DFT results

pristine Cu(111) after an uptake of 1.5 H atoms nm⁻², recoil ejection of CuH from the surface, recoil of 4.856 eV along the outward normal given to the entire CuH group with the ligands it shares with neighbours, 9 Cu–Cu and 2 H–Cu surface bonds, Cu 0.96 Å beneath the top atom, cell area 0.66 nm², 0 K, one trajectory
functional: r2SCAN molecular dynamics
CuH kinetic energy perpendicular to the surface at 13.99 fs: 4.43 eV
CuH kinetic energy perpendicular to the surface at 29.39 fs: 3.90 eV
CuH kinetic energy perpendicular to the surface at 44.79 fs: 3.05 eV
CuH kinetic energy perpendicular to the surface at 62.39 fs: 2.19 eV
CuH kinetic energy perpendicular to the surface at 82.19 fs: 1.46 eV
CuH kinetic energy perpendicular to the surface at 110.79 fs: 0.81 eV